r2SCAN predicts that Al substituting for Si in willemite-II Si3N4 (I-43d) (1 in 12) has a substitution energy of 1.03 eV.

PBEsol predicts that Fe_Sc in Al2 N3 Sc1 (P6_3mc) (1 out of 6) has a substitution energy of 3.75 eV.

MACE-MPA-0 (machine-learned potential) gives Mg_Ga (site 2 of 4) in Ga2 In1 N3 (P3m1) (1 out of 12) a substitution energy of -0.30 eV.

PBE gives Pb_Al (site 2 of 2) in ordered Sc0.25Al0.75N (Pmm2) (1 out of 12) a substitution energy of 5.94 eV.

PBE+D3(BJ) gives P_S in ordered PtS0.5TeSe0.5 (P3m1) (1 out of 4) a substitution energy of 0.31 eV.

PBE+rVV10L gives Bi_Se (site 3 of 3) in ordered In0.75Ga0.25Te0.25Se0.75 (P3m1) (1 out of 12) (remark: doubtful: it includes the strain energy of another functional's geometry) a substitution energy of 1.84 eV.

LDA gives Te substituting for Se in Pb3S2Se (P-3m1) (1 in 4) (remark: doubtful) a substitution energy of 0.52 eV.

r²SCAN+D3(BJ) predicts that N_C (next to 5 Hf and 1 Ti) in C3 Hf2 Ti1 (I4/mmm) (1 out of 15) has a substitution energy of -2.36 eV.